* NbNiIrGa (#119): r²SCAN N(EF) including spin-orbit coupling 0.13 per eV per atom
* K3La2PuS6 (#12): r2SCAN+rVV10 average Bader charge of K 0.81 e, average Bader charge of La 1.91 e, average Bader charge of Pu 1.84 e, average Bader charge of S -1.35 e